Simulation summary

When the (11-20) surface of BaIrAlO6 (space group P312) (7.6 Å film) is calculated with MACE-MPA-0+D3(BJ) (machine-learned potential), the surface energy is 0.90 J/m2.

We ran PET-OMat-S (machine-learned potential) on an Al3Ge2Mg3Zn(10-10) slab (space group P-62m, No. 189) (17.5 Å film) and found that its surface energy is 0.72 J/m2.

We ran SevenNet-0 (machine-learned potential) on a CuInNi2(100) slab (space group I4/mmm, No. 139) (3.8 Å film) and found that its surface energy is 1.26 J/m2.

When the (110) surface of Mg2NF (space group I41/amd) (5.9 Å film) is calculated with DFT (PBEsol), the surface energy is 2.06 J/m2.

We ran HSE06 hybrid DFT on a GaInTe3(001) slab (space group P21/c, No. 14) (11.0 Å film) and found that its surface energy is 0.26 J/m2.

We ran DFT-LDA on the (10-10) surface of Sc2PdGa3 (space group P63/mmc) (13.7 Å film) (remark: doubtful: it includes the strain energy of another functional's geometry) and found that its surface energy is 1.52 J/m2.

We ran vdW-DF-cx on a CaLa3Pt2(110) slab (space group Pmc21, No. 26) (4.3 Å film) (remark: doubtful: it includes the strain energy of another functional's geometry) and found that its surface energy is 1.09 J/m2.

We ran r2SCAN meta-GGA on a Ge4Pd2Sr3(110) slab (space group C2/m, No. 12) (7.8 Å film) and found that its surface energy is 0.92 J/m2.

When a PPd3Pt(100) slab (space group C2/m, No. 12) (10.9 Å film) is calculated with PET-MAD-S 1.6 (machine-learned potential), the surface energy is 1.50 J/m2.

When the (110) surface of TiNb2Sn (space group F-43m) (9.3 Å film) is calculated with WC (remark: doubtful: it includes the strain energy of another functional's geometry), the surface energy is 1.92 J/m2.

We ran HSE06 hybrid DFT on the (11-20) surface of CsNaPH (space group P3m1) (20.3 Å film) and found that its surface energy is 0.31 J/m2.

When the (110) surface of Rh4CoGa5 (space group P4/mmm) (4.2 Å film) is calculated with r2SCAN meta-GGA (remark: doubtful), the surface energy is 1.57 J/m2.

When the (110) surface of La2H5 (space group I41/amd) (5.8 Å film) is calculated with DFT (PBEsol), the surface energy is 0.93 J/m2.

When an AlGa3InP5(010) slab (space group Cm, No. 8) (7.8 Å film) is calculated with DFT-LDA (remark: doubtful: it includes the strain energy of another functional's geometry), the surface energy is 0.94 J/m2.

When a HfO8RuW2(010) slab (space group Cmm2, No. 35) (10.3 Å film) is calculated with r2SCAN+rVV10, the surface energy is 1.37 J/m2.

We ran DFT (PBEsol) on an AgPd8(110) slab (space group I4/mmm, No. 139) (11.7 Å film) and found that its surface energy is 1.91 J/m2.